{"compound": "clean 2×1-reconstructed Si(001) surface", "system": "band of the Si-Si stretch of SiH2 bonded to two Si (mixed with the motion of the slab's own bonds; the lower in wavenumber of 2 such; one mode per cell) at the reacting site after the step SiH2(g) → SiH2* (at the two atoms of one dimer (bare Si and bare Si)), lateral cell size 2.4 nm²", "method": "rev-vdW-DF2", "remark": "the product may have lower forms; less sure, as it couples to atoms that were held", "harmonic vibrational frequency [cm-1]": 412}
{"compound": "α-cristobalite SiO2(101) surface with 4.9 NH2/nm²", "system": "band of the antisymmetric deformation of CH3 bonded to Si (6 modes per cell) at the reacting site after the step N-H* + SiMe3(NMe2) → N-SiMe3* + HNMe2, lateral cell size 1.6 nm²", "method": "PBEsol", "remark": "such values missed their lab check in r2SCAN+rVV10; one of several forms of this termination; the product may have lower forms", "intensity-weighted centroid of the harmonic frequencies [cm-1]": 1385}